Computed values

* Y2CoPdGe4 in Amm2: r2SCAN absorption of a small sphere in water (400 to 700 nm) 15 μm²/μm³, absorption of a small sphere in water (700 to 1350 nm) 7.3 μm²/μm³